Computed values

| Compound | Case | Method | Remark | NQCC C_Q for ¹⁷O [MHz] | EFG asymmetry parameter η |
|---|---|---|---|---|---|
| reduced-density amorphous InGaZnO4 (ρ = 4.75 g cm⁻³) | O atom (bonded to 1 In, 1 Ga and 1 Zn; to 2 In, 1 Ga and 1 Zn without the defect; 2.39 Å from the defect) at an O vacancy (charge +2; the missing O was bonded to 1 In, 1 Ga and 2 Zn; nearest metals Zn at 2.0 Å, Ga at 2.1 Å, Zn at 2.1 Å, In at 2.9 Å and Zn at 3.1 Å) | DFT-r2SCAN | such values missed their lab check; a learned potential made the glass | 5.45 | 0.34 |